According to DFT (LDA), a neutral niobium vacancy in K$_3$TiNb$_2$O$_9$ (No. 164) (30-atom cell, from the pure elements) (remark: doubtful: it includes the strain energy of another functional's geometry) has a ΔE$_f$ of 17.34 eV.

At the MEAM (force field) level, Co$_4$Pt (No. 87) shows a lowest zone-centre optic mode frequency (negative when imaginary) of 160.8 cm^-1.

According to DFT (PBEsol), LiFePb2O6 (R3) has a V/N of 11.4 Å³/atom.

According to DFT (PBEsol), a neutral zinc vacancy (6-fold site) in SrZn$_2$In (No. 160) (32-atom cell, from the pure elements) has a ΔE$_f$ of 0.87 eV.